DFT results

With r2SCAN+rVV10, we obtain for the etch step *Zr + *OH + HF(g) + NH3(g) → *Zr-F + H2O(g) + NH3(g) (HF turning OH into H2O, with NH3 as the proton's relay) on hydroxylated monoclinic ZrO₂(001) (7.5 nm⁻² bridging OH) (simulation cell of 1.07 nm²) (remark: not checked against measurements; a higher saddle may lie on the way; a lower path may exist; the saddle covers only a later part of the step; the saddle covers only part of the step) a reverse activation energy from an intermediate of 0.01 eV.

With RPBE//r2SCAN+rVV10, we obtain for the reaction O-H* + Ti(NEtMe)4 → O-Ti(NEtMe)3* + HNEtMe (first ligand exchange) on (101) surface of α-cristobalite SiO₂ with 4.9 Q³ silanols per nm² (in-plane supercell area of 1.63 nm²) (remark: r2SCAN+rVV10 missed its lab check on barriers; a higher saddle may lie on the way; the saddle covers only a later part of the step; the saddle covers only part of the step) a reverse activation energy relative to the adsorbed products of 0.08 eV.

With HISS, we obtain for the oxygen vacancy near the interface between amorphous Al₂O₃ and ZnO(112̄0) (2.1 Å into the amorphous Al2O3 from interface 1, total charge +2, reaction: H in the O vacancy + H on a nearby anion → the vacancy + H2) (remark: one path at one site in one model; only one step of a longer route, starting from an intermediate; not checked against measurements) an Ea,rev of 0.50 eV.

Calculations on a Ge dangling bond (backed by two O and one Ge) near the interface of GeO2 on Ge(001) (model 2) (1.1 Å into the amorphous GeO2 from interface 1, total charge 0, reaction: Ge-H → bare Ge + H on a nearby anion) with r2SCAN (remark: one path at one site in one model; the products have a lower arrangement; not checked against measurements) yield an Ea,rev of 0.08 eV and an energy change of the reaction (products minus reactants) of 0.98 eV.

Calculations on the ligand transfer O* + PCl3 → O-PCl2* + Cl*, which hands Cl to a top Mg atom (originally bonded to 5 O) on (100)-oriented MgO with a clean surface (surface area of 1.41 nm² per cell) with rev-vdW-DF2//r2SCAN+rVV10 (remark: not checked against measurements; a higher saddle may lie on the way; the saddle covers only a later part of the step; the saddle covers only part of the step; the saddle may be that of another motion) yield a reverse reaction barrier of 0.04 eV.

Calculations on the etch step (*Si)GeH3 + *Ge-H → *Si + *Ge + GeH4(g) (GeH4 leaving, with a neighbour's H; once the site has reacted with 2 H2) on H-covered Si₀.₅Ge₀.₅(100) surface (2×1, 1 H on each dimer atom) (Ge site with initial Ge-H bond lengths of 1.53, 1.53 and 1.54 Å and Ge-Si of 2.40 Å, cleavage of the 2.40 Å bond, 1.22 nm² surface cell) with rev-vdW-DF2//r2SCAN+rVV10 (remark: r2SCAN+rVV10 missed its lab check on barriers; may include the relief of strain in an etched pit; one random arrangement of the alloy) yield a reverse activation energy relative to the adsorbed products of 0.75 eV.

With r2SCAN+rVV10, we obtain for a Si dangling bond (backed by two O and one Ge) near the interface of SiO2 on Ge(001) (1.1 Å into the amorphous SiO2 from interface 2, total charge 0, reaction: Si• + HCl → Si-Cl + H) (remark: one path at one site in one model; the products have a lower arrangement; not checked against measurements) an Ea,rev of 0.20 eV and an energy change of the reaction (products minus reactants) of 0.08 eV.

Calculations on the etch step (*N)2SiF2 + HCl(g) → (*N)SiClF2 + *NH (HCl breaking the Si-N back bond; once the site has reacted with 1 HF; the site also has a dative bond to *NH2) on β-Si3N4(0001) with 6.0 F and 6.0 NH per nm² (1.50 nm² cell) with RPBE//r2SCAN+rVV10 (remark: r2SCAN+rVV10 missed its lab check on barriers; other bonds change too) yield an Ea,rev of 3.93 eV.